Ni₃CoB₂ [Fmm2] by PBEsol -> formation energy from the elements -0.33 eV atom⁻¹
Al₂AsPO₈ [I4̄] by LDA (remark: doubtful: it includes the strain energy of another functional's geometry) -> formation energy from the elements -2.46 eV atom⁻¹
B20 nickel monosilicide [P2₁3] by PBE (remark: doubtful: it includes the strain energy of another functional's geometry) -> formation energy from the elements -0.40 eV atom⁻¹; vs expt.: NiSi (Pnma): formation enthalpy -89.6 kJ/mol, or -0.464 eV/atom (298 K)
FePt2Ni2 [R-3m] by MACE-MPA-0 (machine-learned potential) -> formation energy from the elements -0.05 eV atom⁻¹